Calculated properties

At the r2SCAN ΔSCF level, the O atom (of those within 4 Å) whose 1s level changes most at interstitial H (charge -1) in amorphous In-Ga oxide (In:Ga = 1:1) (remark: not checked against measurements; a learned potential made the glass; some sites include a lasting rearrangement of the glass; most sites probably have a lower form) shows a 1-standard-deviation spread of the O 1s XPS chemical shift over 16 sites of 0.39 eV.
According to LAK ΔSCF on r2SCAN geometries, the O atom (of those within 4 Å) whose 1s level changes most at an O vacancy (charge +2) in amorphous InGaZnO4 of low density (4.75 g/cm³) (remark: not checked against measurements; a learned potential made the glass; some sites aren't minima in HSE06; some sites include a lasting rearrangement of the glass) has a 1-standard-deviation spread of the O 1s XPS chemical shift over 31 sites of 0.37 eV.